DFT results

## KTlInTiCl6 (space group #146)
MACE-MPA-0 (machine-learned potential) results
volume per atom: 31 Å³/atom

## PdAu4 (space group #87)
PET-OMAD-S (machine-learned potential) results
elastic stiffness c44: 42.61 GPa
maximum zone-centre vibrational frequency of the computational cell: 154.0 cm-1
Poisson's ratio (Voigt–Reuss–Hill average): 0.414
isotropic aggregate VP: 3.430 km s⁻¹
S-wave velocity of the polycrystalline material: 1.311 km s⁻¹
Debye temperature from elastic wave velocities: 174.3 K

## Y6Ru5Ag, (001) film, about 7 Å thick ({110} on the underlying cubic axes), with Fe for the outermost Ru
HISS results
electronic DOS in a window of about ±0.2 eV centered on the Fermi energy: 0.485 states/eV per atom
spin polarization P close to the Fermi level: -19.11 %
largest atomic spin magnetic moment: 2.853 μB

## YBiO4 (space group #15), (010) surface, 11.0 Å film
vdW-DF-C09 results
remark: doubtful: it includes the strain energy of another functional's geometry
specific surface energy: 1.7 J m⁻²